crystal & system & theory & remark & vertical ionization potential [eV] & adiabatic ionization energy (rearranged cation) [eV] & adiabatic electron affinity (AEA) [eV] & vertical electron detachment energy of the anion [eV] \\
\hline
gaseous ZnCl(dmae) & name: chloro(2-dimethylaminoethoxo)zinc & ωB97M-V//ωB97X-D3(BJ) & not checked against measurements & 9.21 & 8.23 & 0.19 & 1.48 \\